With DFT-r2SCAN, we obtain for Mn4AuC2As (P-6m2, no. 187) a heat of formation of -0.11 eV/atom.